Simulation summary

compound, case, method, remark, result
"loss of the cyclic CCHCHCHCHCH ligand from adsorbed Ru(cyclo-CCHCHCHCHCH) to the Ru(10-15) surface, leaving Ru*", -, harmonic transition-state theory on r2SCAN+rVV10//rev-vdW-DF2, "the same calculation in rev-vdW-DF2 missed its lab check on barriers; no saddle, and the path may rise further", "log10 of the forward rate constant in s⁻¹ (200 °C) 8.8; log10 of the forward rate constant in s⁻¹ (300 °C) 9.4; log10 of the forward rate constant in s⁻¹ (400 °C) 9.9; log10 of the backward rate constant in s⁻¹ (300 °C, per site at unit coverages) 8.4"
reaction Mo((CH3)3CN)2(N(CH3)2)2* → Mo((CH3)3CN)2(N(CH3)2)* + N(CH3)2* on Mo(110) precovered with 1.1 (CH3)3CN per nm², 1.75 nm² surface supercell, harmonic transition-state theory on optB88-vdW//rev-vdW-DF2, "the same calculation in rev-vdW-DF2 missed its lab check on clean surfaces' barriers; an adsorbed state may be short-lived; the barrier may be far too high, as the top wasn't joined to the reactant; no saddle, as the path falls straight to the products; may be too fast, as any rise to the separated fragments isn't counted", log10 of the forward rate constant in s⁻¹ (200 °C) 10.3; log10 of the forward rate constant in s⁻¹ (300 °C) 11.0; log10 of the forward rate constant in s⁻¹ (400 °C) 11.4
the reaction cyclo[CCCH2CHCHCCH2CH]* → cyclo[CCCH2CHCHCCHCH]* + H* on Rh(111), -, harmonic transition-state theory on optB88-vdW//rev-vdW-DF2, the same calculation in rev-vdW-DF2 missed its lab check on barriers, "log10 of the forward rate constant in s⁻¹ (200 °C) 7.6; log10 of the forward rate constant in s⁻¹ (300 °C) 8.6; log10 of the forward rate constant in s⁻¹ (400 °C) 9.3; log10 of the backward rate constant in s⁻¹ (300 °C, per site at unit coverages) 5.6"
the reaction CHCH(O)CHC* + O* → CCHCH(C)O* + OH* on Ir(111), -, harmonic transition-state theory on RPBE//rev-vdW-DF2, a much lower path may exist, "log10 of the forward rate constant in s⁻¹ (200 °C, per site at unit coverages) -0.8; log10 of the forward rate constant in s⁻¹ (300 °C, per site at unit coverages) 1.7; log10 of the forward rate constant in s⁻¹ (400 °C, per site at unit coverages) 3.5; log10 of the backward rate constant in s⁻¹ (300 °C, per site at unit coverages) 3.4"